Simulation summary

According to CCSD(T)//ωB97X-D3(BJ), the gas-phase dissociative electron attachment e⁻ + Si(iBu)F2 → Si(iBu)F⁻ + F (remark: not checked against measurements) has a 0 K thermochemical threshold energy of 4.70 eV.
According to HSE06, interstitial Co in wurtzite BeO (P63mc) (with the pure elements as reservoirs) (remark: a lower state may be missing; the guest may have taken a host atom's site; a hybrid suits this metal reservoir poorly; not checked against measurements) has a formation energy E_f of the defect with charge +2 for a Fermi level at the top of the valence band of -0.92 eV.
At the HSE06-D3(BJ)//r2SCAN+rVV10 with a ωB97M-V cluster correction level, the reaction SiH2Br2(g) → SiH2Br* + Br* (dissociative adsorption) at the two atoms of one dimer (bare Si and bare Si) on otherwise H-terminated Si(001)-(2×1) (2.36 nm² cell) (remark: r2SCAN+rVV10 missed its lab check on barriers) shows an activation energy E_a measured from the adsorbed state of 0.06 eV, a ΔE_TS (vs. separated reactants) of -0.56 eV, an E_a (reverse) of 2.14 eV and an overall kinetic barrier (largest E_later − E_earlier over all pairs of states) of 0.06 eV.
According to harmonic transition-state theory on optB88-vdW//rev-vdW-DF2, Si2H6* → SiH3SiH2* + H* on Mo(111) (remark: the same calculation in rev-vdW-DF2 missed its lab check on barriers; it probably has a faster way to split) has a log10(k_f/s⁻¹) at 200 °C of 12.8, a log10(k_f/s⁻¹) at 300 °C of 12.8, a log10(k_f/s⁻¹) at 400 °C of 12.9, a log10 of the backward rate constant in site⁻¹ s⁻¹ at 300 °C and unit coverages of -0.1 and a reactive sticking coefficient at 300 °C (log10) of 0.0.
At the optB88-vdW//rev-vdW-DF2 level, NH2(ads) on hex. MoSi2(10-11) (Si-term.) (remark: the same calculation in rev-vdW-DF2 missed its lab check) shows a formation energy relative to NH3(g) and H2(g) of -1.27 eV.
At the RPBE + transition-state theory with r2SCAN vibrations level, the Ni vacancy on Si-terminated fluorite NiSi2(111) (ideal cut, lowest-energy termination) (remark: the same calculation in r2SCAN missed its lab check on pure metals' adatoms; a lower path may exist; a lower form of the defect may exist; this ideal face wouldn't be stable in equilibrium) shows a log10 of the defect diffusivity in cm²/s at 300 °C of -14.9.
According to r2SCAN+rVV10, tetragonal (P42/nmc) ZrO2 with La on 12.5% of the cation sites and compensating vacancies on 3.12% of the O sites, with the dopants filling adjacent cation planes in turn, normal to the polar phase's b axis (stress-free, Zr28La4O62 cell) (remark: not checked against measurements; the tetragonal cell is distorted, and is tetragonal only on average) has a calculated E_g (counting any defect levels) of 4.20 eV.
At the LAK ΔSCF on r2SCAN geometries level, an In atom (with a share of the trapped electrons; neighbours O at 2.10, 2.14 and 2.26 Å; nearest metal Zn at 2.76 Å; 4.51 Å from the defect) at an O vacancy holding one H (charge -1; as H on metal; the missing O was bonded to 2 Ga and 1 Zn; nearest metals Ga at 1.7 Å, Ga at 1.9 Å, Zn at 2.4 Å, Ga at 2.6 Å and Ga at 3.7 Å) in amorphous In-Ga-Zn oxide (In:Ga:Zn = 2:1:1) (remark: not checked against measurements; a learned potential made the glass; the structure isn't a minimum in HSE06; metals trap two of the electrons, and in HSE06 such forms are almost never as stable as charge +1; without the cell's charged background, about 0.2 eV higher per unit of positive charge) shows an In 3d binding energy relative to the average for indium in the defect-free film of -0.12 eV.
According to r2SCAN+rVV10, one W atom on free-standing monolayer 1H-WS2 with two neighbouring S vacancies in the upper face (where it lands from above) has an atoms-in-molecules (AIM) charge on W of 0.44 e, an atomic moment of tungsten by Hirshfeld analysis of 0.00 μ_B, a N↑ − N↓ of 0 μ_B, a minimum W-W interatomic separation of 2.38 angstrom and a shortest W-S distance of 2.43 angstrom.
At the RPBE//r2SCAN+rVV10 level, the reaction Hf* + F* + H(Me2amd)(g) → Hf(Me2amd)* + HF(g) (Me2amd = N,N'-dimethylacetamidinate) at a top Hf atom (originally bonded to 6 F) on amorphous HfF4 (1.39 nm² cell) (remark: not checked against measurements; one site of one small amorphous model) shows a reaction energy of ligand uptake of 0.34 eV.
At the r2SCAN level, an O atom (bonded to 2 In, 1 Ga and 1 Zn at 1.85 to 2.31 Å) in a-InGaZnO4 (cooling rate 270 K/ps) (defect-free, quenched sample 7) (remark: such values missed their lab check; a learned potential made the glass) shows a NQCC C_Q for ¹⁷O of 3.72 MHz and an EFG asymmetry parameter η of 0.27.
At the PBEsol level, w-AlN with 6.25% Si and 2.08% compensating vacancies on the cation sublattice ((0001) film at -2% biaxial strain, one quasi-random Al44Si3N48 cell) (remark: the same calculation in r2SCAN+rVV10 missed its lab check) shows an electromechanical coupling factor kt² of 4.4 %.
At the ωB97X-D3(BJ) level, gaseous SnCl3(OiPr)⁻ (doublet, anion of: trichloro(isopropoxo)tin) shows a widest Cl–Sn–O angle of 99 °.
At the B3LYP-D4/C-PCM level, the aqueous cleavage of the B-O bond of [B(OH)F2-OSiH3]⁻ (a cluster model of borosilicate glass) by water (3 further explicit waters, in pure water, dissociative path) (remark: this method missed its lab check; rough, as its top isn't a saddle) shows a ΔG(lower → upper point) at T = 25 °C using the barrier-determining pair from ωB97M-V of 97.9 kJ mol⁻¹.
According to rev-vdW-DF2, an ordered monolayer of the thiol C12H26S (R-SH → RS* + ½ H2, R = dodecyl) on bare Au(111) (3.92 molecules per nm², 2 per cell) (remark: this kind of calculation missed its lab check; without the metal adatoms that real thiolates bind; without the herringbone reconstruction) has a monolayer height, measured from the uncoated surface's highest atom to the molecules' highest atom with H omitted of 12.5 angstrom.
At the transition-state theory on r2SCAN-D4//ωB97M-V level, the gas-phase reaction TiH4 + H2S → TiH3(SH) + H2 (remark: not checked against measurements; the reactants first form a complex; a lower saddle may have been missed; the barrier from the reactants' complex may be much higher; at the collision or kT/h limit) shows a log10(k′/s⁻¹), with k′ the pseudo-first-order rate constant at 100 Pa co-reactant and 200 °C of 6.9, a log10(k′/s⁻¹), with k′ the pseudo-first-order rate constant at 100 Pa co-reactant and 300 °C of 6.9 and a log10(k′/s⁻¹), with k′ the pseudo-first-order rate constant at 100 Pa co-reactant and 400 °C of 6.8.
According to ωB97X-D3(BJ), gaseous Ni(dmap)⁺ (triplet, cation of: (1-dimethylamino-2-propoxo)nickel) has a distance between Ni and O of 1.739 angstrom, a distance between Ni and N of 1.975 angstrom and a N–Ni–O angle of 95 °.
According to r2SCAN+SOC, TaMoN (P4/nmm) (remark: not checked against measurements; the lattice has imaginary phonons at 295 K in one or more functionals) has a Sharvin conductance per unit area through the (001) plane of 0.186 ×10¹⁵ S/m², a Sharvin conductance per unit area through the (100) plane of 0.719 ×10¹⁵ S/m², a Sharvin conductance per unit area through the (110) plane of 0.617 ×10¹⁵ S/m², a Sharvin conductance per unit area through the (101) plane of 0.670 ×10¹⁵ S/m², a Sharvin conductance per unit area through the (111) plane of 0.600 ×10¹⁵ S/m² and an orientation-averaged ballistic conductance per unit area of 0.544 ×10¹⁵ S/m².
At the scalar-relativistic LDA level, an isolated pair of neutral He and Cu atoms (lowest electronic state found, relative to the separate atoms) (remark: not checked against measurements) shows a two-body interaction energy at 0.05 Å separation of 11415.8 eV, a two-body interaction energy at 0.07 Å separation of 7174.3 eV, a two-body interaction energy at 0.1 Å separation of 4215.6 eV, a two-body interaction energy at 0.125 Å separation of 2953.8 eV, a two-body interaction energy at 0.15 Å separation of 2167.5 eV and a two-body interaction energy at 0.2 Å separation of 1258.0 eV.
At the rev-vdW-DF2 level, CH3 adsorption on Si-terminated MnP-type RhSi(011), axes ordered b < a < c shows a shortest C–Si bond length between adsorbate and surface of 1.89 angstrom and a d(C–H) in the adsorbate of 1.10 angstrom.
At the HSE06 ΔSCF on r2SCAN+rVV10 geometries level, a C atom (in C4H10AlO; bonded to 3 H and Al) of reacted AlMe2(OiPr) (split into C4H10AlFO (with F from the slab, on F) and CH3 (on Si)) on β-Si3N4(0001) with 6.0 F and 6.0 NH per nm² (coverage 0.67 per nm²) (remark: its lab check passed, but had no case like this; other products may be lower) shows a C 1s core-electron binding energy (CEBE) from the adsorbate-free substrate's vacuum level on a scale anchored to one measured line of 288.89 eV.
At the r2SCAN level, an O atom (bonded to 3 In; 3.25 Å from the defect) at an O vacancy holding one H (charge -1; as H on metal; the missing O was bonded to 3 In and 1 Ga; nearest metals Ga at 1.6 Å, In at 2.2 Å, In at 2.4 Å, In at 2.5 Å and Ga at 3.4 Å) in amorphous In-Ga-Zn oxide (In:Ga:Zn = 2:1:2) (remark: not checked against measurements; a learned potential made the glass; the structure isn't a minimum in HSE06; it may ionize in a larger cell; metals trap two of the electrons, and in HSE06 such forms are almost never as stable as charge +1; without the cell's charged background, about 0.2 eV higher per unit of positive charge; with the core hole its sign may differ) shows an initial-state contribution to the O 1s binding energy shift from the average over O atoms in the defect-free film of -0.59 eV and an initial-state oxygen 1s core-electron binding energy minus that of the same atom without the defect of -0.13 eV.
According to LC-ωPBE-D3(BJ)/SMD//B3LYP-D4 with no outer waters, the aqueous equilibrium [MoO3F(H2O)]⁻ + HF ⇌ [MoO2F2(OH)]⁻ + H2O (remark: not checked against measurements, and ωB97M-V/SMD's mean absolute error on binding constants is 8.1 log units) has a base-10 logarithm of the equilibrium constant at 25 °C of 6.6.
At the PBEsol level, the band of the bend of OH bonded to Si (mixed with the Si-O stretch of OH bonded to Si; motion of the slab's own bonds; the 2nd highest in wavenumber of 4 such; one mode per cell) at the reacting site before the step O-H* + Hf(NEtMe)4 → O-Hf(NEtMe)3* + HNEtMe on amorphous SiO2 with a surface OH density of 4.1 nm⁻² (1.5 nm² cell) (remark: not checked against measurements; one small patch, and a learned potential made the glass; rough, from few k-points) shows an IR intensity per cell summed over both in-plane directions of 41 km/mol.